{"compound": "HfMnZn17", "space_group": "R3m, rhombohedral", "method": "DFT-r2SCAN", "states at the Fermi level [per eV per atom]": 0.22}
{"compound": "La4NiRh", "space_group": "P21/m, monoclinic", "method": "DFT-r2SCAN", "elastic constant (C44) [GPa]": 15.0, "elastic constant (C55) [GPa]": 19.2, "elastic constant (C66) [GPa]": 1.9, "elastic constant (C15) [GPa]": -6.3, "elastic constant (C25) [GPa]": -1.1, "elastic constant (C35) [GPa]": -4.0}